Calculated properties

B replacing C complexed with B replacing Si (B_C–B_Si) in zinc-blende SiC (3C polytype, charge +1, C3v symmetry) was studied in RPBE at r²SCAN's lattice (remark: may depend on the cell's size and k-points), where its mean distance from B to 3 C neighbours (for the defect's B nearest to C) equals 1.643 Å and its mean distance from B to 3 Si neighbours (for the defect's B nearest to Si) equals 1.953 Å.

Si on As's site next to Si on B's site in cubic BAs [F-43m] (in its lowest form at each charge) was studied in HSE06 (remark: not checked against measurements), where its lowest principal value of the elastic dipole (positive if it expands the crystal) (charge 0) equals 10.0 eV, its middle principal value of the elastic dipole (positive if it expands the crystal) (charge 0) equals 10.0 eV and its highest principal value of the elastic dipole (positive if it expands the crystal) (charge 0) equals 11.2 eV.

an As vacancy near the HfO2/Ga-terminated GaAs(001) interface (4.7 Å into the GaAs from interface 1, the upper cation-terminated (001) face of GaAs against HfO2, at a site bonded to 4 Ga) was studied in HSE06 (remark: one site in one model; a metastable level; the defect moves or rebonds away from this site; not converged with the cell's size; this method missed its lab check; includes rebonding), where its vertical level above valence band of GaAs (charge -1 to -2) equals 1.84 eV, its relaxation energy after the vertical transition (charge -1 to -2) equals 0.58 eV, its vertical level above valence band of GaAs (charge -2 to -1) equals 0.58 eV, its relaxation energy after the vertical transition (charge -2 to -1) equals 0.68 eV and its mass-weighted displacement ΔQ between the charge states (-1/-2) equals 7.6 amu^½ Å.

Within r²SCAN+rVV10, a metal-ferroelectric-metal stack of (111)-oriented Pca2_1 ZrO2 and V(111) electrodes at zero bias (6 cation planes thick, bcc V strained to fit the film, abrupt single-domain model, polarization counted from cubic fluorite, planes counted from the interface that the polarization points away from) (remark: not checked against measurements; an electrode reconstructed) is found to have an out-of-plane polar cation-anion offset in cation plane 1 of 0.18 Å, an out-of-plane polar cation-anion offset in cation plane 2 of 0.18 Å, an out-of-plane polar cation-anion offset in cation plane 3 of 0.18 Å, an out-of-plane polar cation-anion offset in cation plane 4 of 0.18 Å, an out-of-plane polar cation-anion offset in cation plane 5 of 0.17 Å and an out-of-plane polar cation-anion offset in cation plane 6 of 0.17 Å.

Within rev-vdW-DF2 with spin-orbit coupling, a 4-layer GaSe stack with AbbA BccB AbbA BaaB stacking (sites lettered from the bottom, anions in capitals) (remark: not checked against measurements) is found to have a valence band maximum relative to the vacuum above (at 0.11 of the way from Γ to K) of -5.401 eV, a share of the valence band maximum on layer 1 from the bottom of 16 %, a share of the valence band maximum on layer 2 from the bottom of 37 %, a share of the valence band maximum on layer 3 from the bottom of 34 %, a share of the valence band maximum on layer 4 from the bottom of 13 % and a conduction band minimum relative to the vacuum above (at Γ) of -4.392 eV.

The reaction N-H* + MoO2Cl2 → N-MoO2Cl* + HCl (first ligand exchange) on aminated monoclinic HfO2(001), with 3.8 bridging NH2 and 3.8 bridging OH per nm² (1.06 nm² cell) was studied in RPBE//r²SCAN+rVV10 (remark: not checked against measurements), where its reaction energy (from the separated reactants to the separated products, at the best site found) equals 0.54 eV.

the aqueous reaction of OH⁻ and N(CH3)4⁺ with Si(NH2)F2-NHSiH3 (a model cluster for Si3N4) that breaks the Si–N bond (3 further explicit waters, etchant at 1 mol/L, its parts already together, associative path) was studied in PBE0-D3(BJ)/SMD//B3LYP-D4 (remark: this method missed its lab check; in ωB97M-V/SMD it lies below a neighboring minimum, so is no barrier from that side), where its Gibbs energy of the third transition state relative to the separated reactants (Si-N breaks and H transfer, 25 °C) equals 2.4 kJ/mol.

Within optB88-vdW//rev-vdW-DF2, the reaction CH* → C* + H* on Rh(100) (remark: not checked against measurements) is found to have a reaction energy (each species adsorbed separately) of -0.14 eV.

dissociation of adsorbed SiH3Cl into SiH3* and Cl* on Si-terminated CoSi2(111) bearing 3.6 CO per nm² (1.12 nm² cell) was studied in optB88-vdW//rev-vdW-DF2 (remark: not checked against measurements), where its reaction energy (each species adsorbed separately) equals -0.31 eV.

Zn on Hf's site near the interface of amorphous HfO2 on amorphous In3GaZn2O8 (0.9 Å into the amorphous HfO2 from interface 2, at a site bonded to 8 O) was studied in r2SCAN (remark: one site in one model; the glass itself may hold the carrier; includes a wider rearrangement of the stack; involves a charge at which the stack's own anions bond to each other; the same calculation in HSE06 missed its lab check), where its transition level above valence band of amorphous In3GaZn2O8 (0/-2) equals 0.75 eV.

The band of the Ir-O stretch of O bonded to Ir and Mo (mixed with the Mo-Cl stretch of Cl bonded to Ir and Mo; one mode per cell) at the reacting site after the step MoO2Cl2 → MoOCl2* + O* on Ir(111) (clean) (1.0 nm² cell) was studied in rev-vdW-DF2 (remark: such values missed their lab check in r2SCAN+rVV10; the product may have lower forms), where its harmonic wavenumber equals 300 cm-1.

Cl on O's site next to Nb on Zr's site in monoclinic ZrO2 [P21/c] (in its lowest form at each charge) was studied in HSE06 (remark: not checked against measurements), where its transition level above valence band (0/-1) equals 5.02 eV, its pressure coefficient of the transition level's height above the valence band (0/-1) equals 11 meV/GPa and its pressure coefficient of the transition level's depth below the conduction band (0/-1) equals -15 meV/GPa.

The ligand transfer F* + GaCl3 → Cl* + GaFCl2, which hands Cl to a top Zr atom (originally bonded to 6 F) on β-ZrF4(-111) (1.80 nm² cell) was studied in ωB97M-V//r²SCAN+rVV10 (remark: not checked against measurements), where its adsorption energy before reaction (negative if bound) equals -1.16 eV, its reaction energy (from the separated reactants to the separated products) equals 0.66 eV, its reaction energy (from the separated reactants to the adsorbed products, before desorption) equals -0.61 eV and its desorption energy of the gaseous product equals 1.27 eV.

W(CO)6 on the 2×1 Ge(100) surface, each dimer half OH- and half H-terminated, with the OH ends all on one side of the row (coverage 0.78 per nm², intact) was studied in r²SCAN+rVV10, where its deformation energy of the surface equals 0.05 eV, its deformation energy of the adsorbate equals 0.02 eV, its interaction energy of the deformed adsorbate and surface equals -0.65 eV and its nonlocal dispersion term of the adsorption energy equals -0.43 eV.

Within r²SCAN+rVV10, the reaction Cl(g) + H* → HCl(g) (abstraction by a radical) at a surface Si atom on H-covered 4H-SiC(0001) (0.98 nm² cell) is found to have a zero-point correction to the reaction energy (from the separated reactants to the separated products) of -0.05 eV.

Within r²SCAN on HSE06 geometries, S on O's site in beta-Ga2O3 [C2/m] (charge +3, spin 1/2, on the O site with 3 Ga at a mean 1.91 Å, about C1 symmetry, nucleus: Ga with 5 O at 1.89 to 2.03 Å and 1 S at 2.51 Å, 2.51 Å from the atom with the most spin) (remark: this charge is never the stable one) is found to have a net spin on the atom (in its Voronoi cell) of 0.010 electrons.

the gas-phase dissociative ionization e⁻ + SiI(NMe2)2 → SiI(NMe2) + NMe2⁺ (rearranged) + 2 e⁻ was studied in CCSD(T)//ωB97X-D3(BJ) (remark: not checked against measurements), where its thermochemical threshold energy at 0 K equals 7.77 eV.

Within ωB97X-D3(BJ), the gas-phase reaction Hf(NH2)3I + NH3 → Hf(NH2)4 + HI is found to have a Hf-I distance (reacting bond in the first reactant) of 2.72 Å, a Hf-I Mayer bond order (reacting bond in the first reactant) of 1.00, a Hirshfeld charge on the Hf in the first reactant of 0.70 e, a H-N distance (reacting bond in the second reactant) of 1.01 Å and a H-N Mayer bond order (reacting bond in the second reactant) of 1.00.

Within HSE06 on r²SCAN geometries, an In atom (bonded to 5 O; to 6 O without the defect; 3.96 Å from the defect) at interstitial H (charge +1; as a hydroxyl; nearest metals Ga at 2.4 Å, In at 2.6 Å, Ga at 2.7 Å, Ga at 3.1 Å and Ga at 3.2 Å) in amorphous In-Ga-Zn oxide (In:Ga:Zn = 3:2:1) (remark: such values missed their lab check, which had only other elements; a learned potential made the glass; includes a lasting rearrangement of the glass) is found to have a quadrupole coupling C_Q of ¹¹⁵In of 428 MHz.

Within RPBE//rev-vdW-DF2, Al(CH3)3 adsorbed on Al/Sc-terminated Al3Sc(111) precovered with 4.3 N(CH3)2 per nm² (1.16 nm² cell) (remark: the same calculation in rev-vdW-DF2 missed its lab check on clean surfaces; the surface itself rearranges) is found to have an adsorption energy (negative if bound) of 0.44 eV.

Se replacing Ge (Se_Ge) in zinc-blende Ge0.5Si0.5 was studied in r²SCAN with HSE06 band edges (remark: unreliable, as a larger cell changes the relaxation energy greatly), where its relaxation energy (electron capture at charge +2) equals 0.09 eV.

Within r2SCAN, N at an interstitial site (N_i) in tantalum aluminum carbide Ta2AlC [P63/mmc] (most stable site, N next to 3 Al and 2 Ta, N taken from NH3 with release of H2) (remark: not checked against measurements) is found to have a solution energy (without zero-point energy) of -0.61 eV and a solution energy (with zero-point energy) of -1.02 eV.

Within HSE06, Al replacing Ge complexed with Ga replacing Ge (Al_Ge–Ga_Ge) in rutile GeO2 [P42/mnm] (charge 0, spin 1, about Cs symmetry) is found to have a net spin on all the Al atoms of -0.01 electrons, a net spin on all the Ga atoms of -0.01 electrons, a net spin on all the Ge atoms of -0.03 electrons and a net spin on all the O atoms of 2.05 electrons.

Within HSE06, Ge on Al's site next to Li on Al's site in wurtzite AlN [P63mc] (charge 0, spin 1/2, about Cs symmetry, nucleus: N with 3 Al at 1.89 Å and 1 Li at 2.33 Å, with the most spin) is found to have an isotropic ¹⁴N hyperfine coupling a of 21.5 MHz, an axial ¹⁴N hyperfine coupling b (A∥ = a + 2b) of 35.0 MHz, a quadrupole coupling eQVzz/h of ¹⁴N of 5.47 MHz, a field-gradient asymmetry η of 0.00, a net spin on the atom (in its Voronoi cell) of 0.748 electrons and a net s spin on the atom (in its PAW sphere) of 0.017 electrons.